Computed values

compound, space group, system, method, result
Mn5PbSeTe5, "P3m1, #156", -, PBE, highest spin magnetic moment among all atomic sites 4.341 μ_B
BaVSe3, P63/mmc, spins ferromagnetic, HSE06, highest spin magnetic moment among all atomic sites 1.856 μ_B
Cu5In3O4, "C2/m, #12", under 5 GPa, PBE, maximum first-shell bond length around copper 1.852 Å; volumetric change -13.74 %
IrNa4O6Ru, "C2, #5", -, vdW-DF-cx, mean atomic volume 11 Å³ per atom
YSc2AlN4, Cm, +1.5% biaxial strain in the (100) plane, PBEsol, calculated energy gap 0.3 eV
S3W, "Pm-3m, #221", -, LDA, bulk modulus B 110 GPa
As2CoNa2Ni, "P-4m2, #115", "biaxially strained by -2.25% in the (110) plane, cell otherwise fixed", PBE, average nearest-neighbor distance 2.555 Å; minimum first-shell distance around Ni 2.369 Å; maximum first-shell bond length around nickel 2.369 Å
SrHfSe3, Pm-3m, -, LDA, mean atomic volume 26 Å³ per atom